Computed values

Crystal  Space group  Method  Mean Bader charge (Y) [e]  Mean Bader charge (Ir) [e]  Mean Bader charge (Si) [e]
Ir4Y5Si14  P2_1/c, monoclinic  DFT (r2SCAN)  1.69  -1.93  -0.05